Calculated properties

Within r2SCAN+rVV10, amorphous SiLaOxNy (Si:La = 83:17, O:N = 53:47) (remark: a learned potential made the glass) is found to have an average Born effective charge of La of 4.01 e, an average Born effective charge of N of -2.33 e, an average Born effective charge of O of -2.01 e and an average Born effective charge of Si of 3.23 e.
Within r2SCAN+rVV10, amorphous Si25Te50S25 (remark: a learned potential made the glass; this method failed its lab check; its conductivities tend to be low) is found to have a κAF(300 K) of 0.118 W m-1 K-1 and a thermal diffusivity D at room temperature of 0.107 mm²/s.
The Si_{Y} defect in melt-quenched amorphous Y40O60 (at.%) (avg. over sites) was studied in r2SCAN (remark: the same calculation in HSE06 failed its lab check; a learned potential made the glass), where its charge-state transition level (0/+1) referenced to the VBM equals 3.68 eV, its charge-state transition level (−1/0) referenced to the VBM equals 3.23 eV and its charge-state transition level (−1/+1) referenced to the VBM equals 3.45 eV.
Within r2SCAN+rVV10, melt-quenched amorphous Hf0.9Al0.1O0.876N0.716 (remark: a learned potential made the glass; this method failed its lab check; its conductivities tend to be low) is found to have an Allen–Feldman thermal conductivity κAF at T = 100 K of 0.395 W m-1 K-1, an Allen–Feldman thermal conductivity κAF at T = 150 K of 0.534 W m-1 K-1, an Allen–Feldman thermal conductivity κAF at T = 200 K of 0.644 W m-1 K-1, an Allen–Feldman thermal conductivity κAF at T = 250 K of 0.727 W m-1 K-1, an Allen–Feldman thermal conductivity κAF at T = 400 K of 0.866 W m-1 K-1 and an Allen–Feldman thermal conductivity κAF at T = 500 K of 0.911 W m-1 K-1.
Within r2SCAN, melt-quenched amorphous (Ta2O5)0.418(SiO2)0.44(SrO)0.142 (remark: a learned potential made the glass) is found to have a static dielectric constant of 12.163.
Within r2SCAN+rVV10, amorphous In55Ge21Sn14W10 oxide (remark: a learned potential made the glass) is found to have a specific mass of 6.23 g/cm^3.
Within r2SCAN+rVV10, amorphous Sn65In29W6 oxide (remark: a learned potential made the glass) is found to have a specific mass of 6.77 g/cm^3.
Within r2SCAN, a-W80Cu15P5 (remark: a learned potential made the glass; this method failed its lab check) is found to have a total thermal conductivity at room temperature of 5.49 W m-1 K-1, a κe at room temperature of 4.91 W m-1 K-1 and a lattice thermal conductivity at room temperature of 0.58 W m-1 K-1.